Simulation summary

r²SCAN predicts that TaMoRu2Ni2Si6 (Cm) (+3% uniaxial strain along [001]) has an electronic DOS in a window of about ±0.4 eV centered on the Fermi energy of 0.344 states/eV per atom, an E(ε) − E(0) of 3.370 meV/atom and a uniaxial stress σ (positive in tension) of 2.768 GPa.

r²SCAN+D3(BJ) predicts that SnTaVS6 (P-31m) (remark: not the ground state) has an electronic DOS in a window of about ±0.4 eV centered on the Fermi energy of 0.396 states/eV per atom, a spin polarization near E_F of 66.28 % and a largest atomic spin magnetic moment of 1.302 μ_B.

SCAN gives RaSrCaFeO6 (F-43m) an electronic DOS in a window of about ±0.2 eV centered on the Fermi energy of 0.410 states/eV per atom, a spin polarization near E_F of -99.98 % and a largest atomic spin magnetic moment of 2.307 μ_B.

MS0 gives V4CrRu (P4/mmm) (remark: doubtful: it includes the strain energy of another functional's geometry) an E_form of -0.24 eV per atom.

r²SCAN gives Fe2PtPd3Ir2 (Pmmm) (on the lattice of Fe2PtPd3Ni2) an electronic DOS in a window of about ±0.2 eV centered on the Fermi energy of 0.739 states/eV per atom, a spin polarization near E_F of 9.76 % and a largest atomic spin magnetic moment of 3.352 μ_B.

non-SCC DFTB+LJ (tight binding) gives C14H10 (P21) (at 3 GPa) a calculated bandgap energy of 3.27 eV.

GGA-PBEsol predicts that TaNb3Co4P4 (Pm) (at 3 GPa) has an electronic DOS in a window of about ±0.4 eV centered on the Fermi energy of 0.692 states/eV per atom.

rev-vdW-DF2 gives AuSe2Br6 (P-1) (at 1 GPa) an electronic DOS in a window of about ±0.2 eV centered on the Fermi energy of 0.313 states/eV per atom.

rVV10 predicts that C8H12S4 (P-1) has an electron band mass of 2.25 m₀.

CHGNet 0.3.0 (machine-learned potential) gives YNi2TaO6 (R3) (on the lattice of ScNi2TaO6) a bulk modulus K of 186 GPa.

GGA-PBEsol predicts that NbVSi3C5 (P3m1) has a volume of 11.2 Å³/atom.

r²SCAN predicts that CoPtPdSi3 (P4mm) (at 15 GPa) has an electronic DOS in a window of about ±0.2 eV centered on the Fermi energy of 0.426 states/eV per atom.

WC predicts that RbGaTe2 (Ama2) has a hole eff. mass (directional harmonic avg.) of 0.959 m₀.

HSEsol gives Ta6NiAl (Pm-3) a volume of 16.4 Å³/atom.

HSE gives Ba2BiSbO6 (R-3) (+0.5% biaxial strain in the (0001) plane) a calculated direct band gap of 3.980 eV, a median optical transition energy of 8.995 eV, an E(ε) − E(0) of 0.457 meV/atom and a mean in-plane stress σ_∥ (positive = tensile) of 1.159 GPa.

revTPSS predicts that In2GaPBi2 (I-4m2) has a volume of 31.8 Å³/atom.